First-principles data

formula	symmetry	case	theory	remark	result
PuO2	Fm-3m	-	WC	doubtful	electronic DOS in a window of about ±0.4 eV centered on the Fermi energy 1.092 states/eV per atom; degree of spin polarisation around E_F 100 %
intermetallic CuIn₅	I4/mcm	Fe atom occupying a Cu lattice site (Fe_Cu), sublattice concentration 1/4	r2SCAN	doubtful	electronic DOS in a window of about ±0.4 eV centered on the Fermi energy 0.347 states/eV per atom
intermetallic Ta₂ReMn	Pmma	-	r2SCAN	-	electronic DOS in a window of about ±0.4 eV centered on the Fermi energy 0.281 states/eV per atom; G_Hill 145.4 GPa; VRH Young's modulus 370.6 GPa; ν_H 0.274; polycrystalline longitudinal sound velocity 5.332 km/s; transverse elastic wave velocity in the polycrystal 2.975 km/s
magnesium zirconium nitride (MgZr₃N)	Pm-3m	P atom occupying a N lattice site (P_N), sublattice concentration 1/8	PBEsol	-	electronic DOS in a window of about ±0.4 eV centered on the Fermi energy 0.594 states/eV per atom
SrPdSb	P63/mmc	Bi substituting for Sb, 1 in 8	r2SCAN	-	electronic DOS in a window of about ±0.4 eV centered on the Fermi energy 0.696 states/eV per atom
C49 TiSi₂	Cmcm	-	HSE06	-	electronic DOS in a window of about ±0.4 eV centered on the Fermi energy 0.212 states/eV per atom
TaPd6Al	P4/mmm	neutral O interstitial, 32-atom cell	HSE06	-	electronic DOS in a window of about ±0.4 eV centered on the Fermi energy 0.171 states/eV per atom
SnGe₁₃C₂	Cm	As atom occupying a Ge lattice site (As_Ge) (site 1 of 13), sublattice concentration 1/39	PBEsol	-	electronic DOS in a window of about ±0.4 eV centered on the Fermi energy 0.202 states/eV per atom
intermetallic Pd₁₀ZnCd	P4/mmm	-	PBEsol	-	electronic DOS in a window of about ±0.4 eV centered on the Fermi energy 1.210 states/eV per atom; formation energy referenced to the P4/mmm phases of Pd₅Zn and Pd₅Cd 14.79 meV per atom
intermetallic Mg₅IrPd₄	P4/mmm	-	PBEsol	-	electronic DOS in a window of about ±0.4 eV centered on the Fermi energy 0.324 states/eV per atom
intermetallic LaRh₂Zn₅	Immm	Ga atom occupying a Zn lattice site (Ga_Zn) (9-fold site), sublattice concentration 1/20	WC	-	electronic DOS in a window of about ±0.4 eV centered on the Fermi energy 0.477 states/eV per atom
manganese nickel sulfide (MnNiS₄)	Imma	N atom occupying a S lattice site (N_S) (next to 2 Mn and 1 Ni), x_N = 12.5%	PBEsol	not the ground state	electronic DOS in a window of about ±0.4 eV centered on the Fermi energy 0.447 states/eV per atom; degree of spin polarisation around E_F -8.12 %; M_tot per cell 3.83 μ_B
uranium copper silicide (UCu₂Si₂)	I4/mmm	La atom occupying a U lattice site (La_U), sublattice concentration 1/5	HSE06	-	electronic DOS in a window of about ±0.4 eV centered on the Fermi energy 0.275 states/eV per atom; degree of spin polarisation around E_F 37.12 %; M_tot per cell 10.91 μ_B; maximum site-projected spin moment 2.462 μ_B
Ta8Pd	I4/mmm	-	HSE03	-	electronic DOS in a window of about ±0.4 eV centered on the Fermi energy 0.714 states/eV per atom
intermetallic LaPdGa	P-6m2	Pt atom occupying a Pd lattice site (Pt_Pd), x_Pt = 16.7%	r2SCAN	-	electronic DOS in a window of about ±0.4 eV centered on the Fermi energy 0.708 states/eV per atom
intermetallic LaRu	P6₃/mmc	-	r²SCAN+rVV10	doubtful	electronic DOS in a window of about ±0.4 eV centered on the Fermi energy 0.518 states/eV per atom
intermetallic Mg₃Pt₁₂Ag	P4/mmm	In atom occupying a Mg lattice site (In_Mg) (site 1 of 2), sublattice concentration 1/6	r2SCAN	-	electronic DOS in a window of about ±0.4 eV centered on the Fermi energy 0.735 states/eV per atom
Mg15Mn	P-6m2	neutral Mg vacancy (site 2 of 5), 48-atom cell	rMS-RPBEl	-	electronic DOS in a window of about ±0.4 eV centered on the Fermi energy 0.404 states/eV per atom; degree of spin polarisation around E_F -16.87 %; M_tot per cell 12.08 μ_B; maximum site-projected spin moment 4.012 μ_B
Fe3Ni5	Cmmm	-	mTASK	-	electronic DOS in a window of about ±0.4 eV centered on the Fermi energy 0.536 states/eV per atom; degree of spin polarisation around E_F -54.23 %; maximum site-projected spin moment 3.277 μ_B
zirconium niobium nitride (Zr₃Nb₄N₇)	Cm	neutral missing Zr atom (v_Zr) (site 1 of 3), supercell size: 42 atoms	HSE06	-	electronic DOS in a window of about ±0.4 eV centered on the Fermi energy 0.149 states/eV per atom
neptunium boride (NpB₂)	P6/mmm	-	PBEsol+SOC	-	electronic DOS in a window of about ±0.4 eV centered on the Fermi energy 1.037 states/eV per atom; maximum site-projected spin moment 1.337 μ_B; max. abs. orbital moment on a single atom 0.763 μ_B
Nb2AlC MAX phase	P63/mmc	Au substituting for Nb, 1 in 16	r²SCAN+rVV10	-	electronic DOS in a window of about ±0.4 eV centered on the Fermi energy 0.363 states/eV per atom
intermetallic Mg₂Ag₃PdZn₂	Fmmm	-	LDA (VWN)	-	electronic DOS in a window of about ±0.4 eV centered on the Fermi energy 0.299 states/eV per atom
intermetallic PdAu₂Ag₅	Pbam	Ni atom occupying an Ag lattice site (Ni_Ag) (site 1 of 3), x_Ni = 10%	LDA	-	electronic DOS in a window of about ±0.4 eV centered on the Fermi energy 0.449 states/eV per atom